First-principles data

Formula  Symmetry  System  Functional  Remark  Result
diffusion of the pair of substitutional Ag and a vacancy on Si sites in bulk C11b WSi2  -  -  DFT-PBEsol  not checked against measurements  migration barrier 0.74 eV
RuTi  Pm-3m, No. 221  Mg diffusion via vacancies, on the Ti sublattice, in a pair with one Ti vacancy  optB86b-vdW on r2SCAN geometries  not checked against measurements; an upper bound; activation energies built on it missed their lab check  migration barrier (in all three dimensions) 2.57 eV; top of the highest hop in which the guest moves (above the lowest guest-vacancy pair) 2.06 eV
MoC  P-6m2, No. 187  Sn diffusion via vacancies, on the C sublattice, in a pair with one C vacancy  optB86b-vdW on r2SCAN geometries  not checked against measurements; an upper bound; activation energies built on it missed their lab check  migration barrier (within the (001) plane) 2.81 eV; upper bound on the migration barrier (in all three dimensions) 4.70 eV; top of the highest hop in which the guest moves (above the lowest guest-vacancy pair) 2.71 eV
IrO2  P42/mnm  Re migration by the vacancy mechanism, on Ir's site, paired with a vacancy of Ir  DFT-r2SCAN  not checked against measurements; a lower path may be missing; activation energies built on it missed their lab check  migration barrier (in all three dimensions) 5.89 eV; top of the highest hop in which the guest moves (above the lowest guest-vacancy pair) 5.46 eV
MoP  P-6m2, No. 187  Mn diffusion via vacancies, on the Mo sublattice, in a pair with one Mo vacancy  optB86b-vdW on r2SCAN geometries  not checked against measurements; activation energies built on it missed their lab check  migration barrier (within the (001) plane) 3.72 eV; upper bound on the migration barrier (in all three dimensions) 5.22 eV; top of the highest hop in which the guest moves (above the lowest guest-vacancy pair) 1.80 eV
NbSi2  P6222, No. 180  diffusion of interstitial Ag  DFT-r2SCAN  not checked against measurements  migration barrier (in all three dimensions) 0.73 eV; solution energy at the highest saddle (against bulk Ag) 5.69 eV
RhAl  Pm-3m  Mn migration by the vacancy mechanism, on Rh's site, paired with a vacancy of Rh  PBEsol on r2SCAN geometries  not checked against measurements; an upper bound; activation energies built on it missed their lab check  migration barrier (in all three dimensions) 3.34 eV; top of the highest hop in which the guest moves (above the lowest guest-vacancy pair) 3.20 eV
ZrSi2  Cmcm, No. 63  Be diffusion via vacancies, substitutional on the Si site, bound to V_Si, lattice parameters c < a < b  optB86b-vdW on r2SCAN geometries  not checked against measurements; activation energies built on it missed their lab check  migration barrier (along [001]) 1.26 eV; upper bound on the migration barrier (in all three dimensions) 1.60 eV; top of the highest hop in which the guest moves (above the lowest guest-vacancy pair) 1.26 eV
Ni2Si  Pnma, No. 62  Sn diffusion via vacancies, Ni sublattice, paired with V_Ni, lattice parameters b < a < c  optB86b-vdW on r2SCAN geometries  not checked against measurements; an upper bound; activation energies built on it missed their lab check  migration barrier (along [010]) 1.35 eV; upper bound on the migration barrier (within the (001) plane) 1.42 eV; upper bound on the migration barrier (in all three dimensions) 1.49 eV; top of the highest hop in which the guest moves (above the lowest guest-vacancy pair) 0.99 eV
diffusion of the pair of substitutional B and a vacancy on Si sites along the coincidence interface of C54 TiSi2(001) with Si-terminated 3C-SiC(111)  -  matched at 3:7 surface cells, rotated by 10.7°, SiC strained by 1.6% and 1%, with a the shortest axis and c the longest  DFT-r2SCAN  this method missed its lab check; an idealized interface  migration barrier (along [110]) 1.86 eV; migration barrier (in the plane, perpendicular to [110]) 1.86 eV; migration barrier in the easiest direction minus the bulk's 0.89 eV; migration barrier in the easiest direction minus the bulk's, plus the segregation energy -1.99 eV
ZrB2  P6/mmm  Ge migration by the interstitial mechanism  DFT-r2SCAN  not checked against measurements  migration barrier (within the (001) plane) 4.83 eV; upper bound on the migration barrier (in all three dimensions) 5.10 eV
ZrN  Fm-3m, No. 225  Fe diffusion via vacancies, on the Zr sublattice, in a pair with one Zr vacancy  optB86b-vdW on r2SCAN geometries  not checked against measurements; activation energies built on it missed their lab check  migration barrier (in all three dimensions) 2.92 eV; top of the highest hop in which the guest moves (above the lowest guest-vacancy pair) 2.92 eV
NiSi2  Fm-3m  V migration by the interstitial mechanism  PBEsol on r2SCAN geometries  not checked against measurements; a lower path may be missing  migration barrier (in all three dimensions) 5.51 eV; solution energy at the highest saddle (against bulk V) 4.82 eV
ZrC  Fm-3m, No. 225  Ni diffusion via vacancies, on the C sublattice, in a pair with one C vacancy  DFT-r2SCAN  not checked against measurements; activation energies built on it missed their lab check  migration barrier (in all three dimensions) 2.69 eV; top of the highest hop in which the guest moves (above the lowest guest-vacancy pair) 0.87 eV
V2N  P-31m, No. 162  Bi diffusion via vacancies, on the V sublattice, in a pair with one V vacancy  DFT-r2SCAN  not checked against measurements; activation energies built on it missed their lab check  migration barrier (within the (001) plane) 3.72 eV; upper bound on the migration barrier (in all three dimensions) 3.99 eV; top of the highest hop in which the guest moves (above the lowest guest-vacancy pair) 3.10 eV
anatase (TiO2)  -  diffusion of interstitial Be, path: the lowest for long-range travel, charge +2  DFT-r2SCAN  not checked against measurements  migration barrier 1.25 eV; migration volume (positive if pressure raises the barrier) -0.5 Å³; slope of the migration barrier with tensile biaxial strain in the (001) plane -148 meV/%; slope of the migration barrier with tensile strain under uniaxial stress along [100] (minimum over orientations) -93 meV/%; slope of the migration barrier with tensile strain under uniaxial stress along [100] (maximum over orientations) -27 meV/%
W  Pm-3n  Ir migration by the vacancy mechanism, on W's site, paired with a vacancy of W  PBEsol on r2SCAN geometries  not checked against measurements  migration barrier (in all three dimensions) 3.40 eV; top of the highest hop in which the guest moves (above the lowest guest-vacancy pair) 3.38 eV; solute-vacancy binding energy (positive if they attract) 0.30 eV
HfB2  P6/mmm, No. 191  diffusion of interstitial Co  PBEsol on r2SCAN geometries  not checked against measurements  migration barrier (within the (001) plane) 1.54 eV; migration barrier (in all three dimensions) 2.07 eV; energy of the true interstitial above the lowest form, where it takes a host atom's site 1.25 eV; migration barrier as a true interstitial, never resting on a host atom's site 0.29 eV
PtAl2  Fm-3m, No. 225  Mg diffusion via vacancies, on the Al sublattice, in a pair with one Al vacancy  PBEsol on r2SCAN geometries  not checked against measurements; activation energies built on it missed their lab check  migration barrier (in all three dimensions) 0.91 eV; top of the highest hop in which the guest moves (above the lowest guest-vacancy pair) 0.40 eV
NbC  Fm-3m  Os migration by the vacancy mechanism, on Nb's site, paired with a vacancy of Nb  optB86b-vdW on r2SCAN geometries  not checked against measurements; activation energies built on it missed their lab check  migration barrier (in all three dimensions) 4.43 eV; top of the highest hop in which the guest moves (above the lowest guest-vacancy pair) 3.03 eV
Nb4N3  I4/mmm, No. 139  diffusion of interstitial Os  RPBE on r2SCAN geometries  not checked against measurements  migration barrier (within the (001) plane) 2.61 eV; upper bound on the migration barrier (in all three dimensions) 3.21 eV; solution energy at the highest saddle (against bulk Os) 8.68 eV
HfC  Fm-3m, No. 225  Au diffusion via vacancies, on the Hf sublattice, in a pair with one Hf vacancy  RPBE on r2SCAN geometries  not checked against measurements; an upper bound; a lower path may be missing; activation energies built on it missed their lab check  migration barrier (in all three dimensions) 4.52 eV; top of the highest hop in which the guest moves (above the lowest guest-vacancy pair) 4.39 eV
wurtzite ZnO  P63mc  Fe migration by the interstitial mechanism, path: the lowest for long-range travel within one plane, charge +2  DFT-PBEsol  not checked against measurements  migration barrier 0.19 eV
OsAl  Pm-3m, No. 221  Au diffusion via vacancies, on the Os sublattice, in a pair with one Os vacancy  optB86b-vdW on r2SCAN geometries  not checked against measurements; an upper bound; activation energies built on it missed their lab check  migration barrier (in all three dimensions) 3.03 eV; top of the highest hop in which the guest moves (above the lowest guest-vacancy pair) 2.11 eV
TiSi  Pnma, No. 62  Sb diffusion via vacancies, replacing silicon, paired with a silicon vacancy, with b < c < a  PBEsol on r2SCAN geometries  not checked against measurements; activation energies built on it missed their lab check  migration barrier (along [010]) 3.98 eV; upper bound on the migration barrier (in all three dimensions) 4.03 eV; top of the highest hop in which the guest moves (above the lowest guest-vacancy pair) 0.48 eV
TiSi2  Fddd, No. 70  Rh diffusion via vacancies, starting from an Rh_Si–V_Si pair, whose minimum-energy arrangement puts Rh on the Ti sublattice, with a < b < c  optB86b-vdW on r2SCAN geometries  not checked against measurements; activation energies built on it missed their lab check  migration barrier (in all three dimensions) 1.35 eV; top of the highest hop in which the guest moves (above the lowest guest-vacancy pair) 1.41 eV
vacancy-mediated diffusion of substitutional Si paired with a vacancy on the Al sublattice along the Σ3 (111)[1-10] symmetric tilt boundary of CsCl-type IrAl  -  -  DFT-r2SCAN  not checked against measurements  migration barrier (along [1-10]) 1.88 eV; migration barrier (along [11-2]) 1.88 eV; migration barrier in the easiest direction minus the bulk's -0.75 eV; migration barrier in the easiest direction minus the bulk's, plus the segregation energy 0.02 eV
Ta2AlC  P63/mmc, No. 194  diffusion of interstitial Be  DFT-r2SCAN  not checked against measurements  migration barrier (within the (001) plane) 1.15 eV; upper bound on the migration barrier (in all three dimensions) 5.07 eV; solution energy at the highest saddle (against bulk Be) 2.00 eV
TaC  Fm-3m  In migration by the vacancy mechanism, on C's site, paired with a vacancy of C  PBEsol on r2SCAN geometries  not checked against measurements; activation energies built on it missed their lab check  migration barrier (in all three dimensions) 3.11 eV; top of the highest hop in which the guest moves (above the lowest guest-vacancy pair) 2.94 eV
diffusion of the Ti vacancy along the Σ3 (111)[1-10] symmetric tilt grain boundary in rock-salt TiN  -  -  DFT-r2SCAN  not checked against measurements  migration barrier (along [1-10]) 3.26 eV; migration barrier (along [11-2]) 3.26 eV; migration barrier in the easiest direction minus the bulk's -0.61 eV; migration barrier in the easiest direction minus the bulk's, plus the segregation energy -0.50 eV
CoSi2  Fm-3m  Pd migration by the interstitial mechanism  RPBE on r2SCAN geometries  not checked against measurements; a structure wasn't relaxed in its final electronic state  migration barrier (in all three dimensions) 2.55 eV; solution energy at the highest saddle (against bulk Pd) 2.54 eV; energy of the true interstitial above the lowest form, where it takes a host atom's site 0.48 eV; migration barrier as a true interstitial, never resting on a host atom's site 3.78 eV
AuAl2  Fm-3m  Li migration by the vacancy mechanism, on Al's site, paired with a vacancy of Al  optB86b-vdW on r2SCAN geometries  not checked against measurements; activation energies built on it missed their lab check  migration barrier (in all three dimensions) 1.03 eV; top of the highest hop in which the guest moves (above the lowest guest-vacancy pair) 0.57 eV